DFT results

## orthorhombic Fe$_2$Co intermetallic (Cmme, no. 67), (110)-oriented surface, 5.8 Å film
PBE results
density of states within about 0.2 eV of the Fermi level: 1.001 states/eV per atom
spin polarisation near the Fermi level: -62.43 %
largest spin moment on one atom: 2.825 μB

## RhNiAl2 (P4/mmm), (110) surface, 8.3 Å film
MACE-MPA-0 (machine-learned potential) results
surface energy: 1.6 J/m2